{"compound": "Sc5Cu3", "space_group": "P4/mmm", "method": "r2SCAN", "formation energy [eV/atom]": -0.2}